Calculated properties

| Compound | Symmetry | System | Functional | Remark | Result |
|---|---|---|---|---|---|
| amorphous Ta2O5 with 4.7 OH per nm² | - | MoO2Cl2 adsorbed on a full inhibitor layer of trimethoxy(propyl)silane (bound by Si(nPr)(OMe)3 + H* → SiC5H13O2* + CH4O; 1.6 per nm²), 1.27 nm² cell | transition-state theory on rev-vdW-DF2//r2SCAN+rVV10 | not checked against measurements; one patch of a glass that a learned potential made; the slab has a lower form; with estimated vibrations | Arrhenius activation energy E_a,des for desorption of the intact molecule, T = 400 °C 0.76 eV; 250 °C rate constant for desorption as the intact molecule, as log10(k/s⁻¹) 10.5; 400 °C rate constant for desorption as the intact molecule, as log10(k/s⁻¹) 12.1; 550 °C rate constant for desorption as the intact molecule, as log10(k/s⁻¹) 13.2 |
| dissociative electron ionisation of isolated Ru(CO)₃(NH₃) (products: Ru(CO)₃, NH₃⁺, 2 e⁻) | - | - | B2GP-PLYP-D3(BJ)//ωB97X-D3(BJ) | not checked against measurements | 0 K thermochemical limit for the reaction 11.61 eV |
| lone Ru atom on a substrate-free pristine 1T-HfS₂ single layer | - | - | r2SCAN+rVV10 | this method missed its lab check | binding strength at the deepest site, measured from the isolated atom (positive if bound) 4.53 eV; transition-state energy for penetration relative to the free atom -1.91 eV; lowest-energy-site energy with respect to bulk ruthenium 2.14 eV; transition-state energy for passing through the sheet, relative to bulk Ru 4.76 eV |
| aqueous conversion of [Zn(C2H8N2)(H2O)4]²⁺ (octahedral, singlet, ligand bound by 2 amine N) to [Zn(C2H8N2)(H2O)2]²⁺ (tetrahedral, singlet, ligand bound by 2 amine N) | - | balanced by liquid water; ligand, in any protonation state: ethylenediamine | LC-ωPBE-D3(BJ)/SMD//B3LYP-D4 with no outer waters | not checked against measurements | standard free energy change ΔG° at 25 °C 2.7 kJ mol⁻¹ |
| W(110), with half a layer of O in threefold hollows (2×1) | - | reaction Hf(NEtMe)4 → C12H31HfN4* + H* (by C-H scission, on the surface's metal atoms; Hf(NEtMe)4 = tetrakis(ethylmethylamido)hafnium), 1.13 nm² cell, gas at 10 Pa | transition-state theory on rev-vdW-DF2//r2SCAN+rVV10 | this method missed its lab check on sticking probabilities; assumes that the H is carried off; crowded by its periodic images; with estimated vibrations | log10 of the net rate per site in s⁻¹ at 150 °C, ignoring competing reactions 4.1; log10 of the net rate per site in s⁻¹ at 250 °C, ignoring competing reactions 4.1; log10 of the net rate per site in s⁻¹ at 350 °C, ignoring competing reactions 4.0; log10 of the net rate per site in s⁻¹ at 450 °C, ignoring competing reactions 3.9 |
| Sr on the Hf sublattice paired with a missing O atom at the 180° ferroelectric domain wall on (010) in polar orthorhombic (Pca2₁) Hf₀.₅Zr₀.₅O₂ | - | wall: locally Pbca with tetragonal pattern reversed and polar layers in register, cation order: alternating planes along c, charge: 0, defect positions: (0, 0, 0) and (0.25, -0.25, -0.25) in nonpolar parent cell, site: O (CN 3), wall area per complex: 53 Å², wall motion: O crosses cation plane | r2SCAN+rVV10 | not checked against measurements | domain-wall propagation barrier in the absence of the defect, at equal wall area 0.743 eV |
| amorphous indium gallium zinc oxide with an atomic ratio of In:Ga:Zn = 4:2:3 | - | O atom (bonded to 1 In, 1 Ga and 2 Zn; 2.90 Å from the defect) at an O vacancy holding two H (charge 0; as two H on metals; the missing O was bonded to 4 In; nearest metals In at 2.1 Å, In at 2.2 Å, In at 2.6 Å, In at 2.6 Å and In at 3.3 Å) | HSE06 on r2SCAN geometries | such values missed their lab check; a learned potential made the glass | C_Q(¹⁷O) -2.00 MHz |
| Si-I | - | Rh interstitial (Rhᵢ), charge 0, spin 1/2, about C2v symmetry, nucleus: Si with 4 Si at 2.35 to 2.36 Å, 4.53 Å from the atom with the most spin, mean of 4 alike | HSE06 | sensitive to the k-mesh; the isotropic part lacks core polarization | ²⁹Si A-tensor principal component of least magnitude -12.6 MHz; ²⁹Si principal hyperfine coupling constant (intermediate in magnitude) -13.2 MHz; ²⁹Si principal hyperfine coupling constant of largest magnitude -19.3 MHz |
| molecule of H₂ occupying an interstice in an amorphous oxide of In and Zn in the atomic ratio 1:1 | - | E_F at the CBM, relative to H₂ gas | DD-PBE0 | a learned potential made the glass; not checked against measurements | σ(E_form) over void-adjacent sites (intact H₂, q = 0) 0.10 eV |
| gas-phase dissociative electron attachment e⁻ + MoO(Me-amd)2 → Mo(Me-amd)2 + O⁻ | - | Me-amd: N,N'-dimethylacetamidinato | ωB97M-V//ωB97X-D3(BJ) | not checked against measurements | 0 K thermochemical limit for the reaction 5.48 eV |
| Co | #194 | O diffusing interstitially, FM | RPBE | this method missed its lab check on diffusivities | migration barrier for 3D diffusion without ZPE correction 0.86 eV; zero-point-corrected energy barrier to three-dimensional migration 0.85 eV |
| gaseous Al(SiH3)2 | - | name: bis(silyl)aluminium | ωB97M-V//ωB97X-D3(BJ) | not checked against measurements | first vertical ionization energy 7.07 eV; adiabatic ionization energy 6.23 eV; vertical electron affinity 1.30 eV; adiabatic electron affinity (EA_a) 1.92 eV; vertical detachment energy (VDE) of the anion 2.39 eV |
| amorphous indium gallium zinc oxide with an atomic ratio of In:Ga:Zn = 2:1:1 | - | O atom (bonded to 3 In; 3.22 Å from the defect) at interstitial H (charge +1; as a hydroxyl; nearest metals Zn at 2.5 Å, In at 2.7 Å, In at 2.8 Å, In at 3.2 Å and In at 3.2 Å) | r2SCAN | not checked against measurements; a learned potential made the glass; without the cell's charged background, about 0.2 eV higher per unit of positive charge; with the core hole its sign may differ | O 1s XPS binding energy shift (initial-state approximation) referenced to the mean of all O sites in the defect-free film 0.09 eV; O 1s binding energy shift in the initial-state approximation, relative to the same atom without the defect 0.06 eV |
| gaseous Cu(nacnac)(CO)⁻ | - | doublet, anion of: carbonyl(N,N'-dimethyl-2,4-pentanediiminato)copper | ωB97X-D3(BJ) | more diffuse functions might bind the anion more; the ion is at best metastable | center-to-ligand Cu-N separation 2.010 angstrom; center-to-ligand Cu-C separation 1.839 angstrom; angle between the Cu–C and Cu–N bonds 132 degrees; N-Cu-N bond angle 95 degrees |
| GaAs | #216 | [100] tensile test at a constant confining pressure of 8 GPa, other stresses relaxed, stress and strain measured from the hydrostatically compressed state | r2SCAN | past the first instability in r2SCAN | true axial stress σ_t under 27.5% tensile strain 25.8 GPa; true axial stress σ_t under 28.7% tensile strain 25.9 GPa; true axial stress σ_t under 30% tensile strain 25.7 GPa; true axial stress σ_t under 32.5% tensile strain 24.2 GPa |
| non-crystalline InGaZnO₄ formed by cooling at 270 kelvin per picosecond | - | O atom (bonded to 3 In and 1 Zn; 3.55 Å from the defect) at an O vacancy holding two H (charge +2; as one H on metal and a hydroxyl; the missing O was bonded to 2 In and 2 Zn; nearest metals Zn at 1.7 Å, Zn at 1.9 Å, In at 2.9 Å, In at 3.4 Å and Ga at 3.5 Å) | LAK on r2SCAN geometries | such values missed their lab check; a learned potential made the glass; includes a lasting rearrangement of the glass | C_Q(¹⁷O) 3.15 MHz |
| gas-phase reaction GaEtCl2 → GaHCl2 + C2H4 | - | - | transition-state theory on PBE0-D3(BJ) | not checked against measurements | log10 k_uni (s⁻¹) in the high-pressure limit at 200 °C -9.3; log10 k_uni (s⁻¹) in the high-pressure limit at 300 °C -5.5; log10 k_uni (s⁻¹) in the high-pressure limit at 400 °C -2.7 |
| CoSi₂(110) slab with one Ru atom substituted at the Co site 1.9 Å below its Co/Si-terminated surface | - | - | r2SCAN+rVV10 on rescaled rev-vdW-DF2 geometries | the same calculation in rev-vdW-DF2 missed its lab check on pure metals; metastable, as the impurity lies lower away from the site | substitution energy of Ru for Co relative to solid Ru and ferromagnetic bulk Co 0.69 eV; solute segregation energy (zero at the corresponding site 3.8 Å deep, negative where this site is more stable) -0.02 eV |
| one Mg atom on a free-standing graphene membrane from which one C atom has been removed | - | - | rev-vdW-DF2 on r2SCAN+rVV10 geometries | the same calculation in r2SCAN+rVV10 missed its lab check | binding strength at the deepest site, measured from the isolated atom (positive if bound) 1.68 eV; transition-state energy for penetration relative to the free atom 1.10 eV; energy relative to an adatom on the pristine sheet at its deepest site -1.52 eV; energy of the penetration transition state referenced to the adatom on the pristine sheet 1.26 eV |
| WF6 adsorbed on bare GaN(10-10) | - | coverage 1.01 per nm², intact | r2SCAN+rVV10 | partly dissociated, with a bond stretched by over 18% | d_min(F_ads-Ga_surf) 1.92 angstrom; d_min(W_ads-N_surf) 1.93 angstrom; largest W-F bond length change upon adsorption 0.333 angstrom |
| amorphous SiO2 with 4.1 OH per nm², carrying the product of O-H* + RuCp2 → O-Ru(C5H5)* + CpH | - | reaction Ru(C5H5)* + H2 → RuH* + CpH, 1.45 nm² periodic slab, gas held at 10 Pa | transition-state theory on ωB97M-V//r2SCAN+rVV10 | not checked against measurements; one patch of a glass that a learned potential made; the precursor's own reaction is doubtful; the slab has a lower form | E_a,des of the gaseous product at 250 °C (Arrhenius) 3.37 eV; log10[k_des(product) (s⁻¹)] at 250 °C -13.8 |
| Li2CdSn | Fm-3m | r2SCAN structure | r2SCAN + Boltzmann transport with a constant relaxation time | this method missed its lab check on Hall coefficients for a constant mean free path; the lattice has imaginary phonons at 295 K in one or more functionals; the mean Hall coefficient's sign depends on the scattering that is assumed | ordinary Hall coefficient R_0 in the weak-field limit at 295 K (negative for electron-like carriers) -0.716 ×10⁻¹⁰ m³/C |
| MgO | #225 | vacancy–Na defect pair (V_O–Na_Mg), lowest-energy configuration for each charge state | HSE06 | the supercell may bias an open shell's anisotropy; not checked against measurements | formation energy change ΔE_form of the defect in charge state 0 for a -1.5% hydrostatic change in cell volume 94 meV; formation energy change ΔE_form of the defect in charge state 0 for a +1.5% hydrostatic change in cell volume -98 meV; strain-induced change in formation energy of the defect in charge state 0, most favourable orientation, (001) biaxial strain of -2% 125 meV; strain-induced change in formation energy of the defect in charge state 0, most favourable orientation, (001) biaxial strain of +2% -261 meV; change in defect formation energy at -1% strain under uniaxial stress along [110] for charge state 0, most favorable orientation 30 meV; change in defect formation energy at +1% strain under uniaxial stress along [110] for charge state 0, most favorable orientation -63 meV |
| bare C54-TiSi2(001) | - | surface Ti atom (bonded to H and 8 Si, and to C and In of the adsorbate; level with the adsorbate-free surface's top heavy atom) beside reacted InMe3 (split into C2H6In (on Si and Ti) and CH3 (on Si)), coverage 0.64 per nm² | PBEsol ΔSCF on r2SCAN+rVV10 geometries | its lab check passed, but had no case like this; the thin slab distorts; the surface is metastable, as it has a lower form; its calibration, in a metal, may not carry over; other products may be lower | Ti 2p3/2 core-level binding energy relative to E_F (calibrated against one experimental peak) 454.00 eV |
| cyclo[CH(SiI3)CHCHCHCH] adsorbed on Co/Si-terminated CoSi(100) | - | - | r2SCAN+rVV10//rev-vdW-DF2 | the same calculation in rev-vdW-DF2 missed its lab check on binding energies; the slab's lower magnetic state isn't used | Gibbs adsorption energy within the harmonic approximation at 200 °C and 10 Pa -1.00 eV; Gibbs adsorption energy within the harmonic approximation at 300 °C and 10 Pa -0.68 eV; Gibbs adsorption energy within the harmonic approximation at 400 °C and 10 Pa -0.37 eV |
| aqueous equilibrium [Zn(C6H5O7)(H2O)3]⁻ ⇌ [Zn(C6H5O7)(OH)(H2O)]²⁻ + H2O + H⁺ | - | ligand, in any protonation state: citrate | ωB97M-V/C-PCM//B3LYP-D4 with no outer waters and a literature proton hydration energy | the same calculation in ωB97M-V/SMD missed its lab check | pKa value at 25 °C 9.5 |
| neutral loss of H₂O on electron ionization of gaseous NiCl₂(OH₂) (products: NiCl₂⁺ + H₂O + 2 e⁻) | - | - | B2GP-PLYP-D3(BJ)//ωB97X-D3(BJ) | not checked against measurements; a ground state's spin is unsure | 0 K thermochemical limit for the reaction 12.23 eV |
| Mo–O bond cleavage in MoO₂(OH)-OMoO₂OH (MoO₃ cluster model) by two HF molecules in aqueous solution | - | route starting with metal binding of the new group, in 1 M pre-associated etchant with 3 extra explicit solvent waters | r2SCAN-D4/SMD//B3LYP-D4 | this method missed its lab check; the change with temperature is unreliable; the metal has fewer neighbors than in many solids, so may react far more easily than its film; the metal may hold too few waters; ωB97M-V's barriers on metals are below measured ones; forms with a further bridge, which can be much lower, were left out | per-bond log10 TST rate (rate in s⁻¹) for 1 M preassociated etchant at T = 80 °C 7.9 |
| H_i defect in amorphous In-Sn-Zn oxide, cation ratio In:Sn:Zn = 3:1:2 | - | 145-atom cell, configuration 4 | r2SCAN + transition-state theory | a learned potential made the glass; the activation energy is too high, to judge by measurements | diffusion activation energy of the defect (charge state +1, 100–400 °C) 1.05 eV; log D_0 (base 10, D_0 in cm²/s) from the Arrhenius relation D = D_0 exp(-E_a/kT), q = +1, 100 to 400 °C -2.2 |
| gas-phase dissociation BH(OMe)⁺ → BH + OCH3⁺ (rearranged) | - | - | ωB97M-V//ωB97X-D3(BJ) | not checked against measurements | energy change on dissociation at 0 K 5.95 eV |
| Ir | #225 | [111] tensile test at a constant confining pressure of 8 GPa, other stresses relaxed, stress and strain measured from the hydrostatically compressed state | r2SCAN | past the first instability in r2SCAN | shortest Ir–Ir bond length at peak stress among bonds present in the unstrained crystal 2.63 angstrom; d_max(Ir–Ir) at peak stress over the neighbour pairs of the undeformed lattice 3.00 angstrom |
| ferroelectric orthorhombic HfO₂ | - | native O interstitial (Oᵢ), charge -1, spin 1/2, about C1 symmetry, nucleus: Hf with 7 O at 2.05 to 2.21 Å, 2.07 Å from the atom with the most spin | r2SCAN on HSE06 geometries | this charge is never the stable one; the electron may be partly the host's own | spin density integrated over the atom's Voronoi cell -0.009 electrons |